PET-OMat-S (machine-learned potential) gives tetragonal NiRh2YB [P4/mmm, #123] a C44 of 55.41 GPa, a ν (Hill average) of 0.305, a longitudinal acoustic velocity (polycrystalline average) of 5.614 km s⁻¹, a polycrystalline transverse sound velocity of 2.972 km s⁻¹ and a Debye temperature from elastic constants of 408.9 K.